DFT results

Task: estimate the r2SCAN meta-GGA result for an O atom (neighbours Zn at 1.93 Å (which has 4 O), Ga at 1.95 Å (4 O), Zn at 2.11 Å (5 O), In at 2.22 Å (6 O); 3.79 Å from the defect) at interstitial H (charge -1; as H on metal; nearest metals Ga at 1.9 Å, In at 1.9 Å, Ga at 3.2 Å, Ga at 3.2 Å and Ga at 3.4 Å) in amorphous InGaZnO4 (remark: not checked against measurements; a learned potential made the glass; usually not the lowest form at this charge; includes a lasting rearrangement of the glass; without the cell's charged background, about 0.2 eV higher per unit of positive charge; with the core hole its sign may differ).
Answer: initial-state O 1s binding-energy shift (relative to its element's mean in the defect-free film) -0.45 eV and initial-state O 1s binding-energy shift (relative to the same atom without the defect) -0.66 eV